First-principles data

formula & system & method & remark & result \\
\hline
amorphous HfO₂ with 6.7 OH/nm² & reaction C2H6ClOSi* + H* → C2H7ClOSi at a full inhibitor layer of dichlorodimethylsilane (bound by SiMe2Cl2 + H* → SiC2H6Cl* + HCl; 3.3 per nm²), 1.19 nm² cell & HSE06-D3(BJ)//r2SCAN+rVV10 & r2SCAN+rVV10 missed its lab check on layers' densities and losses; one patch of a glass that a learned potential made & ΔEr (products adsorbed on the surface) 0.61 eV; reaction energy ΔE, products fully separated 1.69 eV; energy cost of desorbing the volatile by-product 1.08 eV \\
ZnO(0001) (wurtzite, hydroxylated, bridging OH 5.6/nm²) & reaction MoCl5 → MoCl3* + Cl* + Cl* (in which further bonds part too), 1.08 nm² cell & r2SCAN+rVV10 & not checked against measurements; other bonds change too; the polar slab has an unscreened field & reaction energy before product desorption, relative to the separated reactants, with the surface annealed -5.96 eV \\
methylated amorphous SiO2 (a model of SiOCH), with 2.8 Si-CH3 and 1.4 OH per nm², carrying the product of O-H* + Mo(MeCp)(CO)2(NO) → O-Mo(CO)2(NO)* + MeCpH & reaction Mo(CO)2(NO)* + H2 → Mo(CO)(NO)(H2)* + CO, 1.45 nm² cell & HSE06-D3(BJ)//r2SCAN+rVV10 & not checked against measurements; one patch of a glass that a learned potential made; the slab may have a lower form & reaction energy to the adsorbed products, relative to the separated reactants 1.11 eV; ΔEr for non-interacting reactants going to non-interacting products 1.22 eV; energy cost of desorbing the volatile by-product 0.11 eV \\
OH/H-terminated Si₀.₅Ge₀.₅(100) (Si-OH and Ge-H on every dimer, alternating from side to side along the row) & reaction Ge-H* + MoO2Cl2 → Ge-MoO2Cl* + HCl, 1.22 nm² cell & rev-vdW-DF2//r2SCAN+rVV10 & not checked against measurements; one random arrangement of the alloy & energy of the separated products relative to the separated reactants, with surface annealing 0.01 eV \\
bare Ru(0001) surface & reaction Ru(tmm)(CO)3 → Ru(tmm)(CO)2* + CO* (Ru(tmm)(CO)3 = tricarbonyl(trimethylenemethane)ruthenium) at a full inhibitor layer of benzoic acid (bound by PhCOOH → C7H5O2* + ½ H2; 1.9 per nm²), 1.57 nm² cell & rev-vdW-DF2//r2SCAN+rVV10 & not checked against measurements; the inhibitors move aside, over an unknown barrier & reaction energy to the adsorbed products, relative to the separated reactants -0.59 eV \\
amorphous MoO3 with 4.1 OH per nm² (a model of molybdenum's native oxide) & reaction O-H* + Ru(EtCp)2 → O-Ru(EtCp)* + EtCpH (Ru(EtCp)2 = bis(ethylcyclopentadienyl)ruthenium) at a full inhibitor layer of 3-hexyne (bound by hexyne + H* → C6H11*; 2.7 per nm²), 1.46 nm² cell & optB88-vdW//r2SCAN+rVV10 & not checked against measurements; one patch of a glass that a learned potential made & ΔEr for non-interacting reactants going to non-interacting products 1.53 eV \\
OH-covered wurtzite CoO(0001) (5.7 bridging OH/nm²) as a model for the native oxide on Co & reaction HfCl4 → HfCl3* + Cl* at a full inhibitor layer of butylphosphonic acid (bound by BuPO3H2 → PC4H10O3* + H*; 2.8 per nm²), 1.40 nm² cell & r2SCAN+rVV10 & not checked against measurements; other bonds change too & reaction energy to the adsorbed products, relative to the separated reactants -1.74 eV \\
bare Cu(111) & reaction Ru(PhEt)(Et-chd) → Ru(Et-chd)* + PhEt* (Ru(PhEt)(Et-chd) = (1-ethyl-1,4-cyclohexadiene)(ethylbenzene)ruthenium) at a full inhibitor layer of aniline (bound by aniline → C6H6N* + ½ H2; 5.4 per nm²), 1.48 nm² cell & r2SCAN+rVV10 & not checked against measurements; a surface atom is drawn up, over an unknown barrier & reaction energy to the adsorbed products, relative to the separated reactants 1.75 eV \\